B2GP-PLYP-D3(BJ)//ωB97X-D3(BJ) gives gaseous TaF2Cl2⁻ (singlet, anion of: dichlorodifluorotantalum) an electronic energy difference (triplet minus singlet) of 0.29 eV.